Calculated properties

With r2SCAN on HSE06 geometries, we obtain for the Sc–N complex (Sc_Hf–N_O) in m-HfO₂ (charge -1, spin 1/2, on the O site with 4 Hf at a mean 2.20 Å, about C1 symmetry, nucleus: N with 3 Hf at 2.13 to 2.19 Å and 1 Sc at 2.53 Å, part of the defect and with the most spin) (remark: this charge is never the stable one; in a test radical the isotropic part was over 25% off the all-electron value) an isotropic ¹⁴N hyperfine coupling a of 39.5 MHz and an axial ¹⁴N hyperfine coupling b (A∥ = a + 2b) of 35.5 MHz.
Calculations on Ir on Ti's site in rutile TiO2 (space group P42/mnm) (charge 0, spin 1/2, about C2h symmetry, nucleus: Ir with 6 O at 1.96 to 2.02 Å, part of the defect and with the most spin) with PBEsol on HSE06 geometries (remark: transition-metal guests' couplings missed their lab check; much of the isotropic part may be the PAW potential's error; the PAW potential made test molecules' isotropic parts too large; the orbital term is left out, and may be large; the isotropic part lacks core polarization) yield an isotropic ¹⁹³Ir hyperfine coupling a of -42.2 MHz.
Calculations on an O atom (bonded to 2 Ga and 1 Zn; 2.79 Å from the defect) at an O vacancy (charge 0; the missing O was bonded to 3 Ga; nearest metals Ga at 1.3 Å, Ga at 1.4 Å, Ga at 3.0 Å, Ga at 3.2 Å and Ga at 3.5 Å) in amorphous Ga-Zn oxide (Ga:Zn = 5:1) with r2SCAN (remark: such values missed their lab check; a learned potential made the glass; includes a lasting rearrangement of the glass) yield a quadrupole coupling C_Q of ¹⁷O of -5.64 MHz and a field-gradient asymmetry η of 0.52.
Calculations on an interstitial Rh atom (Rhᵢ) in β-Si₃N₄ (space group P6₃/m) (charge +2, spin 1/2, about Ci symmetry, nucleus: Si with 4 N at 1.70 to 1.78 Å, 2.81 Å from the atom with the most spin, mean of 2 alike) with PBEsol on HSE06 geometries (remark: the isotropic part lacks core polarization) yield an isotropic ²⁹Si hyperfine coupling a of -0.03 MHz and an axial ²⁹Si hyperfine coupling b (A∥ = a + 2b) of -0.64 MHz.
Calculations on an O atom (neighbours Ga at 1.87 Å (which has 4 O), Zn at 2.06 Å (5 O), In at 2.15 Å (4 O), Zn at 2.34 Å (3 O); 2.36 Å from the defect) at an O vacancy with one H 2.9 Å away (charge -1; as H on metal; the missing O was bonded to 2 In and 2 Ga; the metals nearest to the vacant site are Zn at 0.9 Å, In at 2.2 Å, In at 2.4 Å, Ga at 2.6 Å and Zn at 3.4 Å) in amorphous In-Ga-Zn-O (In:Ga:Zn = 2:3:1) with LAK on r2SCAN geometries (remark: such values missed their lab check; a learned potential made the glass; metals trap two of the electrons, and in HSE06 such forms are almost never as stable as charge +1) yield a quadrupole coupling C_Q of ¹⁷O of 3.33 MHz and a field-gradient asymmetry η of 0.63.
Calculations on a C atom (in C6H15O3Si; bonded to 2 H, O and C; one of 3 alike) of reacted Si(OEt)4 (split into C6H15FO3Si (with F from the slab, with no bond to the surface) and C2H5O (on Si)) on F-covered Si(100)-p(2×1) with all dimers doubly occupied (one F per dimer Si) (coverage = 0.85/nm2) with r2SCAN on r2SCAN+rVV10 geometries (remark: other products may be lower) yield a Bader charge of C (ground state) of 0.52 e, a Bader charge of C (with the core hole, counting its charge) of -0.55 e, an adsorbate's gain of Bader electrons with the core hole (which overstates the charge transfer) of 0.09 and a range of the initial-state C 1s shifts over the like atoms (highest less lowest) of 0.13 eV.
With HSE06, we obtain for W on Ga's site with added H near the interface of amorphous Al2O3 on β-Ga2O3(-201) (site 0.3 Å deep in the β-Ga₂O₃ layer from interface 1) (remark: one site in one model; the passivant doesn't stay bonded at the defect; not checked against measurements) a binding energy (positive if bound) relative to a free H atom (charge +3 before and after) of 2.56 eV, a binding energy (positive if bound) relative to a free H atom (charge +2 before and after) of 1.85 eV, a binding energy (positive if bound) relative to a free H atom (Fermi level at the VBM of β-Ga2O3) of 5.24 eV and a binding energy (positive if bound) relative to a free H atom (Fermi level at mid-gap of β-Ga2O3) of 3.14 eV.
With HSE06, we obtain for an Al vacancy in the near-interface region of SiO₂ on polar-face Al₀.₂₅Ga₀.₇₅N (distance into Al₀.₂₅Ga₀.₇₅N from interface 1 of 5.9 Å, interface 1 being the metal-polar (0001) face of Al₀.₂₅Ga₀.₇₅N against SiO₂, neighbours 4 N) (remark: one site in one model; a metastable level; the defect moves or rebonds away from this site; not converged with the cell's size; a broken-symmetry spin state; this method missed its lab check) a transition level above valence band of Al0.25Ga0.75N (+2/+1) of 1.23 eV, a transition level below conduction band of Al0.25Ga0.75N (+2/+1) of 2.49 eV, a transition level above valence band of amorphous SiO2 (+2/+1) of 2.12 eV and a transition level below conduction band of amorphous SiO2 (+2/+1) of 5.35 eV.
Calculations on the vacancy–Al complex (V_O–Al_La) in hexagonal La₂O₃ (charge +2, at a 6-fold site of O, 4-fold site of O and a 4-fold site of O, C1 symmetry, atom: the defect's Al, with 4 O as neighbours) with r2SCAN yield a single-atom (Einstein) wavenumber (stiffest axis, with all other atoms held) of 500 cm-1, a single-atom (Einstein) wavenumber (middle axis, with all other atoms held) of 478 cm-1 and a single-atom (Einstein) wavenumber (softest axis, with all other atoms held) of 444 cm-1.
With r2SCAN + Landauer transport, we obtain for Al at the Σ = 9 (114)[1-10] symmetric tilt grain boundary in bcc W (on W sites, solute coverage 2.35 atoms/nm²) (remark: this method missed its lab check on pure metals' clean boundaries; the functionals differ widely on the added resistance; may not be converged) a specific resistance added to the clean boundary's of 0.1 fΩ m², a specific resistance of 1.42 fΩ m², a mean electron reflection probability of 55.3 % and a Landauer conductance per area of 0.3888 ×10¹⁵ S/m².
With optB88-vdW//rev-vdW-DF2, we obtain for CH₃ on the hfac-covered Rh(111) surface (1.3 hfac nm⁻²) (1.57 nm² cell, hfac: hexafluoroacetylacetonate) (remark: the same calculation in rev-vdW-DF2 missed its lab check on clean surfaces) an adsorption energy (negative if bound) of -2.13 eV.
With LDA, we obtain for t-phase HfO₂ (space group P42/nmc) with 6.25 cation% Y and 6.25 cation% Nb (on a (001) polar-phase template at -2% epitaxial strain, in its own energetically favored orientation, one Hf₂₈Y₂Nb₂O₆₄ quasirandom configuration) (remark: the same calculation in r2SCAN+rVV10 missed its lab check; the tetragonal cell is distorted, and is tetragonal only on average) an energy relative to the polar Pca21 film of 33.2 meV per formula unit.
Calculations on the reaction MoHCp(CO)3* → MoH(cyclo[CCHCHCHCH])(CO)3* + H* on Mo(110) precovered with 11.4 O per nm² (simulation cell of 1.75 nm² in the surface plane) with harmonic transition-state theory on optB88-vdW//rev-vdW-DF2 (remark: the same calculation in rev-vdW-DF2 missed its lab check on clean surfaces' barriers; the layer has a lower arrangement that the search missed; the barrier may be far too high, as the path may not begin at the reactant's lowest pose; may be too fast, as any rise to the separated fragments isn't counted) yield a log10 of the reaction probability per collision from the gas (300 °C, if the layer doesn't block it) of -2.6.
With r2SCAN, we obtain for In migration by the vacancy mechanism in MoC (space group P-6m2) (on Mo's site, paired with a vacancy of Mo, rich limits set by the pure elements or spontaneous vacancies, ignoring other compounds) (remark: this method missed its lab check; diffusion in real samples may be far faster) an activation energy of diffusion with equilibrium vacancies (Mo-rich) of 8.67 eV and an activation energy of diffusion with equilibrium vacancies (C-rich) of 8.24 eV.
Calculations on the splitting of surface-bound MoCl₄ into adsorbed MoCl₃ and one chlorine adatom on the silicon-terminated (110) face of Mo₃Si precovered with 5.9 iodine atoms per square nanometer (simulation cell of 1.35 nm² in the surface plane) with rev-vdW-DF2 (remark: this method missed its lab check on clean surfaces' barriers) yield an activation barrier from the adsorbed reactant of 0.88 eV and an energy of the transition state relative to the gas-phase reactant of 0.50 eV.
With DD-PBE0 on HSE06 geometries, we obtain for the Na–Na complex (Na_Zn–Na_Zn) in B4 ZnO (charge -1, spin 1/2, about Cs symmetry, nucleus: Na with 4 O at 2.14 to 2.27 Å, part of the defect, 2.27 Å from the atom with the most spin) a quadrupole coupling eQVzz/h of ²³Na of 5.35 MHz and a net spin on the atom (in its Voronoi cell) of 0.006 electrons.
Calculations on the third intermediate (INT3) in the aqueous cleavage of the Si-N bond of Si(NHSiH₃)₂(NH₂)-NHSiH₃, a silicon nitride cluster model, by the H₂F₃⁻ anion (3 further explicit waters, etchant at 1 mol/L, associative path; at this point: adduct) with ωB97M-V/SMD//B3LYP-D4 yield a Si-N Wiberg bond order (bond to the leaving group) of 0.56, an intrinsic atomic orbital charge on the central Si of 1.76 e, an intrinsic atomic orbital charge on the leaving N of -0.99 e and a Si-F Wiberg bond order (new bond) of 0.44.
Calculations on a Zn atom (bonded to 5 O; 3.97 Å from the defect) at an O vacancy holding one H (charge +1; as H on metal; the missing O was bonded to 3 Ga and 1 Zn; nearest metals Ga at 1.8 Å, Ga at 2.0 Å, Ga at 2.4 Å, Zn at 2.6 Å and Ga at 3.6 Å) in amorphous In-Ga-Zn oxide (In:Ga:Zn = 1:4:1) with LAK on r2SCAN geometries (remark: such values missed their lab check; a learned potential made the glass) yield a quadrupole coupling C_Q of ⁶⁷Zn of 17.5 MHz.
With ωB97M-V//ωB97X-D3(BJ), we obtain for the gas-phase dissociative electron attachment e⁻ + InMe(NMe3) → In(NMe3)⁻ (as loosely held pieces) + CH3 (remark: not checked against measurements) a thermochemical threshold energy at 0 K of 2.33 eV.
With rev-vdW-DF2 on r2SCAN+rVV10 geometries, we obtain for the reaction Si-C + H2 → Si-H + H-C of one molecule with one Si-C bond in hydrogenated a-SiCN containing 21 atom % H (Si₄₆N₃₂C₂₆H₂₈ supercell) (for a single site chosen for its low-energy transition state, bond length 2.03 Å, the Si under attack bound to 2 N and 2 C and the departing C to 4 Si, Si–C–Si angles to the bond 112°, 121° and 131°) (remark: the same calculation in r2SCAN+rVV10 missed its lab check on reaction energies; the glass is a bond-switching model; this glass's gap and easiest reactions may be those of defects) a reaction energy (from the free gas and the empty glass, negative if favourable) of -0.10 eV.
With r2SCAN, we obtain for Na at the C position (Na_C) in 4H-SiC (4H, Na on the C(h) site, relaxed off-center into an interstitial–vacancy-like configuration, q = +2, 1 unpaired electron) an on-site force constant of Na (softest direction) of 3.6 eV/Å², an on-site force constant of Na (intermediate direction) of 10.3 eV/Å² and an on-site force constant of Na (stiffest direction) of 15.7 eV/Å².
Calculations on a Ga dangling bond (backed by three N) with added H near the interface of Si3N4 on GaN(1-100) (0.6 Å into the GaN from interface 1) with TASK (remark: one site in one model; shallow levels aren't counted; a lower structure may be missing; the carrier is trapped on other atoms nearby) yield a stable charge with the Fermi level at the VBM of GaN of 1 e and a stable charge with the Fermi level at the CBM of GaN of 0.00 e.
With DD-r2SCAN, we obtain for the Mg–Ca complex (Mg_Ga–Ca_Ga) in monoclinic Ga₂O₃ (energetically preferred configuration in each charge state) (remark: not checked against measurements) a lowest principal value of the elastic dipole (positive if it expands the crystal) (charge 0) of 6.9 eV, a middle principal value of the elastic dipole (positive if it expands the crystal) (charge 0) of 22.3 eV and a highest principal value of the elastic dipole (positive if it expands the crystal) (charge 0) of 26.5 eV.
Calculations on the Si–O complex (Si_B–O_N) in h-BN (space group P6₃/mmc) (at the measured lattice, charge -1, spin 1/2, about C1 symmetry, nucleus: N with 3 B at 1.42 to 1.52 Å, 3.12 Å from the atom with the most spin) with PBEsol on HSE06 geometries (remark: this charge is never the stable one) yield an isotropic ¹⁴N hyperfine coupling a of 8.64 MHz, an axial ¹⁴N hyperfine coupling b (A∥ = a + 2b) of 1.21 MHz, a quadrupole coupling eQVzz/h of ¹⁴N of -0.57 MHz and a net spin on the atom (in its Voronoi cell) of 0.028 electrons.